Task: estimate the r2SCAN+rVV10 result for rhombohedral RhTe$_6$Cl$_3$ (R-3c, No. 167).
Answer: ratio of bulk to shear moduli (K/G) 3.11, compressional wave velocity 2.52 km/s, speed of sound (transverse waves) 1.19 km/s, average sound velocity 1.34 km/s, Debye temperature 130 K and minimal lattice thermal conductivity (k$_{min}$) 0.29 W/mK

Task: estimate the r2SCAN result for monoclinic Ba$_2$Nb$_2$O$_7$ (C2/m, No. 12).
Answer: ratio of bulk to shear moduli (K/G) 3.39, compressional wave velocity 4.11 km/s, speed of sound (transverse waves) 1.89 km/s, average sound velocity 2.13 km/s, Debye temperature 232 K and minimal lattice thermal conductivity (k$_{min}$) 0.59 W/mK

Q: What does r2SCAN give for monoclinic Sm$_2$Te$_4$O$_{11}$ (C2/c, No. 15)?
A: The ratio of bulk to shear moduli (K/G) is 1.50, the compressional wave velocity is 4.14 km/s, the speed of sound (transverse waves) is 2.46 km/s, the average sound velocity is 2.73 km/s, the Debye temperature is 328 K and the minimal lattice thermal conductivity (k$_{min}$) is 0.83 W/mK.

Task: estimate the r2SCAN+U result for trigonal Ba$_3$MnTi$_2$O$_8$ (P-3m1, No. 164).
Answer: ratio of bulk to shear moduli (K/G) 2.09, compressional wave velocity 5.25 km/s, speed of sound (transverse waves) 2.83 km/s, average sound velocity 3.16 km/s, Debye temperature 375 K and minimal lattice thermal conductivity (k$_{min}$) 0.96 W/mK

Q: What does r2SCAN give for Mn2Rh5ZnB2 (P4/mbm) (remark: metallic, and in good metals electrons carry most of the heat)?
A: The ratio of bulk to shear moduli (K/G) is 2.08, the compressional wave velocity is 5.98 km/s, the speed of sound (transverse waves) is 3.24 km/s, the average sound velocity is 3.61 km/s, the Debye temperature is 464 K and the minimal lattice thermal conductivity (k$_{min}$) is 1.3 W/mK.

Task: estimate the r2SCAN result for orthorhombic La$_4$CuSn$_8$ (Pmm2, No. 25) (remark: metallic, and in good metals electrons carry most of the heat).
Answer: ratio of bulk to shear moduli (K/G) 1.80, compressional wave velocity 3.75 km/s, speed of sound (transverse waves) 2.12 km/s, average sound velocity 2.36 km/s, Debye temperature 230 K and minimal lattice thermal conductivity (k$_{min}$) 0.48 W/mK

Task: estimate the r2SCAN+rVV10 result for cubic Cs$_2$PoBr$_6$ (Fm-3m, No. 225).
Answer: ratio of bulk to shear moduli (K/G) 1.82, compressional wave velocity 2.34 km/s, speed of sound (transverse waves) 1.32 km/s, average sound velocity 1.47 km/s, Debye temperature 132 K and minimal lattice thermal conductivity (k$_{min}$) 0.25 W/mK

Q: What does r2SCAN give for orthorhombic BaCaCuF$_6$ (Imma, No. 74)?
A: The ratio of bulk to shear moduli (K/G) is 4.09, the compressional wave velocity is 4.66 km/s, the speed of sound (transverse waves) is 2.00 km/s, the average sound velocity is 2.26 km/s, the Debye temperature is 275 K and the minimal lattice thermal conductivity (k$_{min}$) is 0.80 W/mK.

Q: What does r2SCAN give for tetragonal V$_2$Ni$_9$Cu (P4/mmm, No. 123) (remark: metallic, and in good metals electrons carry most of the heat)?
A: The ratio of bulk to shear moduli (K/G) is 2.25, the compressional wave velocity is 6.39 km/s, the speed of sound (transverse waves) is 3.37 km/s, the average sound velocity is 3.77 km/s, the Debye temperature is 508 K and the minimal lattice thermal conductivity (k$_{min}$) is 1.5 W/mK.

Task: estimate the r2SCAN result for triclinic Na$_4$NpO$_4$(OH)$_3$·2H$_2$O (P-1, No. 2).
Answer: ratio of bulk to shear moduli (K/G) 2.31, compressional wave velocity 4.06 km/s, speed of sound (transverse waves) 2.13 km/s, average sound velocity 2.38 km/s, Debye temperature 319 K and minimal lattice thermal conductivity (k$_{min}$) 0.94 W/mK

Task: estimate the r2SCAN result for tetragonal Ti$_4$FeIr$_3$ (I4/mmm, No. 139) (remark: metallic, and in good metals electrons carry most of the heat).
Answer: ratio of bulk to shear moduli (K/G) 3.32, compressional wave velocity 5.10 km/s, speed of sound (transverse waves) 2.37 km/s, average sound velocity 2.67 km/s, Debye temperature 325 K and minimal lattice thermal conductivity (k$_{min}$) 0.92 W/mK

Task: estimate the r2SCAN result for tetragonal Zr$_2$TaPt (P4/mmm, No. 123) (remark: metallic, and in good metals electrons carry most of the heat).
Answer: ratio of bulk to shear moduli (K/G) 4.37, compressional wave velocity 4.15 km/s, speed of sound (transverse waves) 1.74 km/s, average sound velocity 1.96 km/s, Debye temperature 218 K and minimal lattice thermal conductivity (k$_{min}$) 0.59 W/mK